Computed values

crystal	system	theory	remark	initial-state Si 2p binding-energy shift caused by the defect (one atom 3.0 Å from the defect's centre, the higher in value of 2 sorts there) [eV]	initial-state O 1s binding-energy shift caused by the defect (one atom 3.4 Å from the defect's centre) [eV]	initial-state Si 2p binding-energy shift caused by the defect (one atom 3.5 Å from the defect's centre) [eV]	initial-state O 1s binding-energy shift caused by the defect (one atom 3.6 Å from the defect's centre) [eV]	initial-state O 1s binding-energy shift caused by the defect (one atom 3.9 Å from the defect's centre) [eV]	initial-state Si 2p binding-energy shift caused by the defect (one atom 4.2 Å from the defect's centre) [eV]
Si(001)–SiO2 interface model 2	regular Si-Si bond with added H and Cl (charge 0; 1.0 Å into the Si from the interface; nearest its centre are Si at 1.2 Å, O at 1.4 Å and O at 1.5 Å) in a stack	PBEsol on HSE06 geometries	atoms' shifts narrowly missed their lab check; one small model of the interface	0.17	0.10	0.03	0.07	-0.20	-0.10